DFT results

r2SCAN gives Ca4MgIn (C2/m) a Re(ε) at 633 nm of -8.5 and an optical dielectric constant (imaginary part, 633 nm) of 5.1.
r2SCAN gives Mg5PdGa4 (P4/mmm) a Re(ε) at 633 nm of -25 and an optical dielectric constant (imaginary part, 633 nm) of 6.8.
r2SCAN predicts that Pd2AuSn2 (P3m1) has a Re(ε) at 633 nm of -11 and an optical dielectric constant (imaginary part, 633 nm) of 23.
r2SCAN gives FeNi (C2/m) a Re(ε) at 633 nm of -4.9 and an optical dielectric constant (imaginary part, 633 nm) of 25.
r2SCAN+rVV10 predicts that Hg2USe2 (C2/m) has a Re(ε) at 633 nm of 10 and an optical dielectric constant (imaginary part, 633 nm) of 7.9.
r2SCAN gives Cu3Te2S (Cmcm) a Re(ε) at 633 nm of 5.6 and an optical dielectric constant (imaginary part, 633 nm) of 13.
r2SCAN gives Sc4NiRu2 (R-3m) a Re(ε) at 633 nm of -1.8 and an optical dielectric constant (imaginary part, 633 nm) of 15.
r2SCAN predicts that KAgPb2 (Cmcm) has a Re(ε) at 633 nm of 1.3 and an optical dielectric constant (imaginary part, 633 nm) of 20.
r2SCAN gives La3RhGa3Si2 (P-62m) a Re(ε) at 633 nm of 13 and an optical dielectric constant (imaginary part, 633 nm) of 30.
r2SCAN gives Ba3Al2Ge4 (C2/m) a Re(ε) at 633 nm of 13 and an optical dielectric constant (imaginary part, 633 nm) of 17.
r2SCAN gives CaMgPd2Ge2 (P-3m1) a Re(ε) at 633 nm of -8.1 and an optical dielectric constant (imaginary part, 633 nm) of 12.
r2SCAN predicts that Sc3Ru2 (I4/mmm) has a Re(ε) at 633 nm of 0.36 and an optical dielectric constant (imaginary part, 633 nm) of 17.
r2SCAN+rVV10 predicts that β-mercuric sulfide has a Re(ε) at 633 nm of 8.1 and an optical dielectric constant (imaginary part, 633 nm) of 3.6.
r2SCAN predicts that Zn2Ga9Al (P4/mmm) has a Re(ε) at 633 nm of -47 and an optical dielectric constant (imaginary part, 633 nm) of 19.
r2SCAN gives Ca2Ge2Si (C2/m) a Re(ε) at 633 nm of 7.0 and an optical dielectric constant (imaginary part, 633 nm) of 13.
r2SCAN predicts that MgPd2 (Pnma) has a Re(ε) at 633 nm of -9.2 and an optical dielectric constant (imaginary part, 633 nm) of 18.